Calculated properties

When ZnAg (space group I41/amd) is calculated with PBEsol+D3(BJ), the density of states within about 0.2 eV of the Fermi energy is 0.172 states/eV per atom and the mean Fermi velocity ⟨vF⟩ is 12.94 10⁵ m/s.
When CdZn2Ga (space group P4/mmm) is calculated with WC, the density of states within about 0.2 eV of the Fermi energy is 0.262 states/eV per atom.
When molybdenum mononitride (space group P63/mmc) (+0.75% uniaxial strain along [0001]) is calculated with MS2, the density of states within about 0.2 eV of the Fermi energy is 0.351 states/eV per atom, the E_strain is 1.128 meV per atom and the σ (uniaxial, tension positive) is 5.048 GPa.
When Y2ZrO3 (space group I4/mmm) is calculated with TPSS (remark: doubtful), the density of states within about 0.2 eV of the Fermi energy is 0.325 states/eV per atom.
We ran vdW-DF-cx on PdAuIn2 (space group P4/mmm) (on the lattice of PdNiIn2) and found that its density of states within about 0.2 eV of the Fermi energy is 0.226 states/eV per atom and its mean Fermi velocity ⟨vF⟩ is 11.83 10⁵ m/s.
We ran HSE03 on HfNbAg (space group P4/nmm) and found that its density of states within about 0.2 eV of the Fermi energy is 0.680 states/eV per atom.
In the lab, Pt (Fm-3m) shows a plasma energy of 6.6 eV (300 K, infrared Drude fit). When fcc platinum is calculated with r²SCAN+SOC, the density of states within about 0.2 eV of the Fermi energy is 1.585 states/eV per atom, the mean Fermi velocity ⟨vF⟩ is 4.112 10⁵ m/s, the direction-averaged Drude plasma frequency is 7.570 eV and the directionally averaged resistivity–mean free path product is 4.351 10⁻¹⁶ Ω m².
We ran DFT-r2SCAN on Ba2Zn2SiPb (space group P-6m2) (+0.75% shear strain between [1-100] and [11-20]) and found that its density of states within about 0.2 eV of the Fermi energy is 0.278 states/eV per atom, its E_strain is 0.172 meV per atom and its stress in shear is 0.241 GPa.
We ran DFT-HSE06 on CaMgLa2 (space group Pmm2) and found that its density of states within about 0.2 eV of the Fermi energy is 1.137 states/eV per atom and its mean Fermi velocity ⟨vF⟩ is 3.131 10⁵ m/s.
We ran AM05 on Nb (space group Fddd) and found that its density of states within about 0.2 eV of the Fermi energy is 1.116 states/eV per atom and its mean Fermi velocity ⟨vF⟩ is 5.551 10⁵ m/s.
We ran HSE03 on MgScTiCSn (space group Pmmm) (+2.25% uniaxial strain along [010]) and found that its density of states within about 0.2 eV of the Fermi energy is 0.452 states/eV per atom, its E_strain is 4.555 meV per atom and its σ (uniaxial, tension positive) is 3.802 GPa.
We ran DFT-HSE06 on dinickel boride (space group I4/mcm) (+2% biaxial strain in the (001) plane) and found that its density of states within about 0.2 eV of the Fermi energy is 0.409 states/eV per atom, its E_strain is 10.02 meV per atom and its average in-plane stress (tensile positive) is 8.744 GPa.
When LaScGa2 (space group P4/mmm) (+0.5% uniaxial strain along [001]) is calculated with DFT-r2SCAN, the density of states within about 0.2 eV of the Fermi energy is 0.558 states/eV per atom, the mean Fermi velocity ⟨vF⟩ is 4.111 10⁵ m/s, the E_strain is 0.100 meV per atom and the σ (uniaxial, tension positive) is 0.443 GPa.
We ran HISS+SOC on Nb2VZn (space group P4/mmm) and found that its density of states within about 0.2 eV of the Fermi energy is 0.651 states/eV per atom and its mean Fermi velocity ⟨vF⟩ is 3.608 10⁵ m/s.
When CoIn2 (space group P4/mmm) is calculated with N12-SX, the density of states within about 0.2 eV of the Fermi energy is 0.386 states/eV per atom and the mean Fermi velocity ⟨vF⟩ is 8.875 10⁵ m/s.
When ZrAlC2 (space group P4/mmm) is calculated with DFT-HSE06, the density of states within about 0.2 eV of the Fermi energy is 0.447 states/eV per atom and the mean Fermi velocity ⟨vF⟩ is 6.309 10⁵ m/s.
We ran optB86b-vdW on ZnGePAs (space group R3m) and found that its density of states within about 0.2 eV of the Fermi energy is 0.080 states/eV per atom.
We ran N12 on Zn2Al (space group C2/m) (on the lattice of Au2Al) and found that its density of states within about 0.2 eV of the Fermi energy is 0.340 states/eV per atom.
When BaFeCoP2 (space group I-4m2) is calculated with DFT-r2SCAN, the density of states within about 0.2 eV of the Fermi energy is 0.353 states/eV per atom, the Voigt–Reuss–Hill shear modulus is 67.62 GPa, the E_VRH is 165.8 GPa, the C11 is 220.9 GPa, the C12 is 56.98 GPa and the C13 is 57.01 GPa.
When Sr2BeP2 (space group Cmc21) is calculated with DFT-r2SCAN, the density of states within about 0.2 eV of the Fermi energy is 0.044 states/eV per atom.
When tungsten diarsenide (space group C2/m) (+1% uniaxial strain along [010]) is calculated with OFR2, the density of states within about 0.2 eV of the Fermi energy is 0.397 states/eV per atom, the E_strain is 0.984 meV per atom and the σ (uniaxial, tension positive) is 1.827 GPa.
When TiTa2N (space group P4/nmm) (on the lattice of TiV2N) is calculated with DFT (LDA), the density of states within about 0.2 eV of the Fermi energy is 0.523 states/eV per atom.
We ran r²SCAN+SOC on SrAuZn2Sn (space group I4mm) and found that its density of states within about 0.2 eV of the Fermi energy is 0.336 states/eV per atom.
We ran HSE12s on NiSi2 (space group Fm-3m) and found that its density of states within about 0.2 eV of the Fermi energy is 0.244 states/eV per atom and its mean Fermi velocity ⟨vF⟩ is 7.697 10⁵ m/s.